First-principles data

monoclinic tungsten molybdenum sulfide (WMo2S6) (Cm) was studied in r2SCAN+D3(BJ), where its lattice parameter along the a axis equals 5.494 Å, its lattice constant b equals 9.516 Å and its c lattice constant equals 6.425 Å.
Zn substituting for Al (next to 1 Ni and 7 Ru) in Ru6NiAl7 (R-3) (1 in 14) was studied in r²SCAN, where its lattice parameter along the a axis equals 11.11 Å, its c lattice constant equals 5.138 Å, its mean dopant-site bond length (CN = 8) equals 2.574 Å and its volume change per atom equals 0.051 %.
orthorhombic Cu2SiO3 (Cmc2_1) was studied in HSE06, where its lattice parameter along the a axis equals 10.55 Å, its lattice constant b equals 5.551 Å, its c lattice constant equals 5.186 Å, its crystallographic density D_x equals 4.442 g cm⁻³, its mean NN distance equals 1.705 Å and its shortest interatomic contact equals 1.617 Å.
monoclinic rubidium gold oxide (Rb4Au2O) (C2/m) was studied in r²SCAN, where its lattice parameter along the a axis equals 12.89 Å, its lattice constant b equals 4.379 Å and its c lattice constant equals 9.248 Å.
Within r²SCAN, tetragonal Rh-Ni-Cu compound RhNi4Cu4 (I4/mmm) is found to have a lattice parameter along the a axis of 7.553 Å, a c lattice constant of 3.580 Å, a crystallographic density D_x of 9.624 g cm⁻³, a mean NN distance of 2.505 Å and a shortest interatomic contact of 2.487 Å.
A Pb_{Pt} center in fluorite-type PtSn2 (site fraction 1/8) was studied in r²SCAN, where its lattice parameter along the a axis equals 6.596 Å, its mean dopant-site bond length (CN = 8) equals 3.058 Å and its volume change per atom equals 5.433 %.
Within HSE06, triclinic ZnGaAlSe3Te (P1) is found to have a lattice parameter along the a axis of 5.701 Å, a lattice constant b of 5.735 Å and a c lattice constant of 6.805 Å.
Within PBEsol, AuAsTe (P-1) is found to have a lattice parameter along the a axis of 4.085 Å, a lattice constant b of 5.918 Å and a c lattice constant of 6.653 Å.
Within r²SCAN, Mg4As3 (I-43d) is found to have a lattice parameter along the a axis of 8.155 Å.
A Sn_{Zn} center in trigonal ordered Mg0.5Zn0.5O (P3m1) (site fraction 1/9) was studied in r²SCAN, where its lattice parameter along the a axis equals 3.275 Å, its c lattice constant equals 5.239 Å, its mean dopant-site bond length (CN = 4) equals 2.240 Å and its volume change per atom equals 2.932 %.
tetragonal lanthanum niobium oxide (LaNbO4) (I4_1/a) was studied in r²SCAN, where its lattice parameter along the a axis equals 5.403 Å, its c lattice constant equals 11.61 Å, its crystallographic density D_x equals 5.799 g cm⁻³, its mean NN distance equals 1.974 Å and its average nearest-neighbor distance around La (CN = 8) equals 2.507 Å. Experimentally, LaNbO4 (monoclinic, C2/c) has a density of 5.906 g/cm³ (powder, X-ray density, XRD unit cell).
Within HSE06, a Si_{Ge} center in thortveitite-type In2Ge2O7 (C2/m) (with 10% silicon) is found to have a lattice parameter along the a axis of 6.655 Å, a lattice constant b of 8.831 Å, a c lattice constant of 4.928 Å, a mean dopant-site bond length (CN = 4) of 1.633 Å and a volume change per atom of -0.911 %.
Within r²SCAN, a W_{Cd} center in rock salt CdSe (site fraction 1/16) is found to have a lattice parameter along the a axis of 5.686 Å and a volume change per atom of -0.268 %.
Fe substituting for Ni (next to 4 Cu and 8 Ni) in Ni3Cu (C2/m) (1 in 27) was studied in PBEsol, where its lattice parameter along the a axis equals 8.170 Å, its lattice constant b equals 2.462 Å, its c lattice constant equals 4.284 Å, its mean dopant-site bond length (CN = 12) equals 2.464 Å and its volume change per atom equals 0.250 %.
Within r²SCAN, Bi3Sb2S (C2/m) is found to have a lattice parameter along the a axis of 7.710 Å, a lattice constant b of 12.72 Å, a c lattice constant of 4.509 Å, a crystallographic density D_x of 8.349 g cm⁻³, a mean NN distance of 3.068 Å and an average nearest-neighbor distance around S (CN = 6) of 3.053 Å.
A Cd_{Na} center in rhombohedral ordered Cs1.5Na1.5As (R-3m) (site fraction 1/12) was studied in r²SCAN, where its lattice parameter along the a axis equals 6.804 Å, its c lattice constant equals 24.82 Å, its mean dopant-site bond length (CN = 2) equals 2.539 Å and its volume change per atom equals 1.376 %.
Within r²SCAN, a F_{O} center in cubic BNbO4 (F-43m) (site fraction 1/16) is found to have a lattice parameter along the a axis of 7.544 Å, an average distance from the dopant site to its nearest neighbor of 1.865 Å and a volume change per atom of -2.088 %.
A Cl_{Te} center (site 2 of 4) in triclinic Cd3STe2 (P1) (site fraction 1/8) was studied in r²SCAN, where its lattice parameter along the a axis equals 4.482 Å, its lattice constant b equals 7.718 Å, its c lattice constant equals 11.80 Å, its mean dopant-site bond length (CN = 4) equals 2.833 Å and its volume change per atom equals -0.254 %.
Within r²SCAN, a Nb_{Ti} center in cubic Ti-V compound TiV2 (Fd-3m) (site fraction 1/8) is found to have a lattice parameter along the a axis of 7.092 Å, a mean dopant-site bond length (CN = 16) of 2.999 Å and a volume change per atom of -0.004 %.
orthorhombic K2PdF3Cl (Amm2) was studied in HSE06, where its lattice parameter along the a axis equals 3.658 Å, its lattice constant b equals 9.722 Å and its c lattice constant equals 8.181 Å.
Within PBEsol, In substituting for Sn in AgSn2Bi (P21/m) (1 in 12) is found to have a lattice parameter along the a axis of 4.211 Å, a lattice constant b of 8.543 Å, a c lattice constant of 5.939 Å, a mean dopant-site bond length (CN = 12) of 3.300 Å and a volume change per atom of -0.240 %.
Within r²SCAN, an As_{Pt} center in A15 Mo3Pt (Pm-3n) (with 12.5% arsenic) is found to have a lattice parameter along the a axis of 4.979 Å, a mean dopant-site bond length (CN = 12) of 2.762 Å and a volume change per atom of -0.377 %.
A Na_{Al} center in wurtzite AlN (P6_3mc) (site fraction 1/24) was studied in r²SCAN, where its lattice parameter along the a axis equals 3.129 Å, its c lattice constant equals 5.002 Å, its mean dopant-site bond length (CN = 4) equals 2.196 Å and its volume change per atom equals 1.884 %.
rhombohedral Ru-Pt compound RuPt (R-3m) was studied in r²SCAN, where its lattice parameter along the a axis equals 2.715 Å, its c lattice constant equals 27.14 Å, its crystallographic density D_x equals 17.03 g cm⁻³, its mean NN distance equals 2.641 Å and its shortest interatomic contact equals 2.566 Å.